r²SCAN gives an O atom (bonded to 1 In and 3 Zn; 2.66 Å from the defect) at an O vacancy with one H 2.6 Å away (charge +1; as H on metal; the missing O was bonded to 1 In and 3 Zn; the metals nearest to the vacant site are Zn at 2.4 Å, Zn at 2.6 Å, Zn at 2.7 Å, In at 2.9 Å and Zn at 3.1 Å) in amorphous oxide of In and Zn in the atomic ratio 1:5 (remark: not checked against measurements; a learned potential made the glass; includes a lasting rearrangement of the glass; without the cell's charged background, about 0.2 eV higher per unit of positive charge; with the core hole its sign may differ) an initial-state O 1s core-level shift (CLS) from the mean O binding energy in the defect-free film of 0.02 eV and an initial-state O 1s core-level binding energy shift relative to the same atom in the defect-free structure of 0.04 eV.

r²SCAN gives an O atom (bonded to 2 Ga; to 3 Ga without the defect; 2.43 Å from the defect) at an O vacancy (charge 0; the missing O was bonded to 3 Ga; nearest metals Ga at 1.5 Å, Ga at 1.5 Å, Ga at 2.4 Å, Ga at 2.9 Å and Ga at 3.3 Å) in amorphous oxide of Ga and Zn in the atomic ratio 5:1 (remark: not checked against measurements; a learned potential made the glass; with the core hole its sign may differ) an initial-state O 1s core-level shift (CLS) from the mean O binding energy in the defect-free film of -0.32 eV and an initial-state O 1s core-level binding energy shift relative to the same atom in the defect-free structure of 0.20 eV.

r²SCAN gives an O atom (bonded to 3 In; 3.98 Å from the defect) at interstitial H (charge +1; as a hydroxyl; nearest metals Zn at 2.4 Å, Zn at 2.5 Å, Zn at 2.5 Å, Zn at 2.7 Å and In at 3.2 Å) in a-In–Ga–Zn–O with cation ratio In:Ga:Zn = 1:1:4 (remark: not checked against measurements; a learned potential made the glass; without the cell's charged background, about 0.2 eV higher per unit of positive charge; with the core hole its sign may differ) an initial-state O 1s core-level shift (CLS) from the mean O binding energy in the defect-free film of -0.40 eV and an initial-state O 1s core-level binding energy shift relative to the same atom in the defect-free structure of 0.07 eV.

r²SCAN predicts that an O atom (neighbours Ga at 1.95 Å (which has 5 O), In at 2.11 Å (5 O), Ga at 2.17 Å (4 O), In at 2.26 Å (6 O); 2.43 Å from the defect) at an O vacancy with one H 2.8 Å away (charge -1; as H on metal; the missing O was bonded to 2 In and 2 Ga; the metals nearest to the vacant site are In at 1.8 Å, Ga at 1.9 Å, In at 2.2 Å, Ga at 2.5 Å and Ga at 3.6 Å) in amorphous oxide of In and Ga in the atomic ratio 2:1 (remark: not checked against measurements; a learned potential made the glass; metals trap two of the electrons, and in HSE06 such forms are almost never as stable as charge +1; includes a lasting rearrangement of the glass; without the cell's charged background, about 0.2 eV higher per unit of positive charge; with the core hole its sign may differ) has an initial-state O 1s core-level shift (CLS) from the mean O binding energy in the defect-free film of -0.01 eV and an initial-state O 1s core-level binding energy shift relative to the same atom in the defect-free structure of 0.46 eV.

r²SCAN predicts that an O atom (bonded to 3 In; to 4 In without the defect; 1.57 Å from the defect) at an O vacancy (charge +2; the missing O was bonded to 3 In and 1 Zn; nearest metals Zn at 1.3 Å, In at 2.3 Å, In at 2.4 Å, In at 2.9 Å and Zn at 3.2 Å) in amorphous oxide of In and Zn in the atomic ratio 5:1 (remark: not checked against measurements; a learned potential made the glass; includes a lasting rearrangement of the glass; without the cell's charged background, about 0.2 eV higher per unit of positive charge; with the core hole its sign may differ) has an initial-state O 1s core-level shift (CLS) from the mean O binding energy in the defect-free film of 0.26 eV and an initial-state O 1s core-level binding energy shift relative to the same atom in the defect-free structure of 0.27 eV.

r²SCAN gives an O atom (bonded to 2 In and 1 Ga; 3.02 Å from the defect) at an O vacancy (charge +2; the missing O was bonded to 3 In and 1 Ga; nearest metals In at 2.3 Å, Ga at 2.4 Å, In at 2.6 Å, In at 2.8 Å and In at 3.8 Å) in amorphous oxide of In and Ga in the atomic ratio 1:1 (remark: not checked against measurements; a learned potential made the glass; without the cell's charged background, about 0.2 eV higher per unit of positive charge; with the core hole its sign may differ) an initial-state O 1s core-level shift (CLS) from the mean O binding energy in the defect-free film of 0.58 eV and an initial-state O 1s core-level binding energy shift relative to the same atom in the defect-free structure of 0.39 eV.

r²SCAN predicts that an O atom (bonded to 4 Ga; 2.84 Å from the defect) at interstitial H (charge +1; as a hydroxyl; nearest metals Ga at 2.5 Å, Ga at 2.5 Å, Ga at 2.7 Å, Ga at 2.9 Å and Ga at 3.1 Å) in amorphous Ga2O3 (remark: not checked against measurements; a learned potential made the glass; without the cell's charged background, about 0.2 eV higher per unit of positive charge; with the core hole its sign may differ) has an initial-state O 1s core-level shift (CLS) from the mean O binding energy in the defect-free film of 0.18 eV and an initial-state O 1s core-level binding energy shift relative to the same atom in the defect-free structure of 0.77 eV.

r²SCAN gives an O atom (bonded to 1 In and 2 Ga; 3.03 Å from the defect) at an O vacancy (charge +2; the missing O was bonded to 1 In and 2 Ga; nearest metals In at 1.9 Å, Ga at 2.2 Å, Ga at 2.7 Å, Ga at 3.4 Å and Ga at 3.5 Å) in a-In–Ga–Zn–O with cation ratio In:Ga:Zn = 3:2:1 (remark: not checked against measurements; a learned potential made the glass; includes a lasting rearrangement of the glass; without the cell's charged background, about 0.2 eV higher per unit of positive charge; with the core hole its sign may differ) an initial-state O 1s core-level shift (CLS) from the mean O binding energy in the defect-free film of -0.28 eV and an initial-state O 1s core-level binding energy shift relative to the same atom in the defect-free structure of -0.15 eV.

r²SCAN predicts that an O atom (bonded to 3 In; 3.36 Å from the defect) at an O vacancy holding one H (charge +1; as H on metal; the missing O was bonded to 1 In and 2 Ga; nearest metals Ga at 1.7 Å, In at 2.0 Å, Ga at 2.6 Å, Ga at 3.3 Å and In at 3.4 Å) in amorphous oxide of In and Ga in the atomic ratio 1:2 (remark: not checked against measurements; a learned potential made the glass; without the cell's charged background, about 0.2 eV higher per unit of positive charge; with the core hole its sign may differ) has an initial-state O 1s core-level shift (CLS) from the mean O binding energy in the defect-free film of -0.52 eV and an initial-state O 1s core-level binding energy shift relative to the same atom in the defect-free structure of 0.01 eV.

r²SCAN predicts that an O atom (bonded to 4 Zn; 2.72 Å from the defect) at interstitial H (charge -1; as a hydroxyl; nearest metals Zn at 2.3 Å, Zn at 2.3 Å, Zn at 2.4 Å, Zn at 2.6 Å and Zn at 2.9 Å) in amorphous oxide of Ga and Zn in the atomic ratio 1:5 (remark: not checked against measurements; a learned potential made the glass; it may ionize in a larger cell; metals trap two of the electrons, and in HSE06 such forms are almost never as stable as charge +1; includes a lasting rearrangement of the glass; without the cell's charged background, about 0.2 eV higher per unit of positive charge; with the core hole its sign may differ) has an initial-state O 1s core-level shift (CLS) from the mean O binding energy in the defect-free film of 0.13 eV and an initial-state O 1s core-level binding energy shift relative to the same atom in the defect-free structure of 0.14 eV.

r²SCAN predicts that an O atom (bonded to 2 In and 2 Zn; 1.83 Å from the defect) at interstitial H (charge +1; as a hydroxyl; nearest metals In at 2.6 Å, In at 2.6 Å, In at 2.7 Å, Zn at 2.8 Å and Zn at 2.9 Å) in amorphous In-Zn oxide (In:Zn = 2:1) (remark: not checked against measurements; a learned potential made the glass; without the cell's charged background, about 0.2 eV higher per unit of positive charge; with the core hole its sign may differ) has an initial-state O 1s core-level shift (CLS) from the mean O binding energy in the defect-free film of 0.43 eV and an initial-state O 1s core-level binding energy shift relative to the same atom in the defect-free structure of 0.14 eV.

r²SCAN predicts that an O atom (bonded to 1 In and 2 Ga; 2.67 Å from the defect) at an O vacancy holding one H (charge -1; as H on metal; the missing O was bonded to 2 In, 1 Ga and 1 Zn; nearest metals In at 1.8 Å, Zn at 1.9 Å, Ga at 2.3 Å, In at 2.6 Å and Zn at 3.0 Å) in amorphous InGaZnO₄ (remark: not checked against measurements; a learned potential made the glass; it may ionize in a larger cell; metals trap two of the electrons, and in HSE06 such forms are almost never as stable as charge +1; without the cell's charged background, about 0.2 eV higher per unit of positive charge; with the core hole its sign may differ) has an initial-state O 1s core-level shift (CLS) from the mean O binding energy in the defect-free film of -0.68 eV and an initial-state O 1s core-level binding energy shift relative to the same atom in the defect-free structure of -0.12 eV.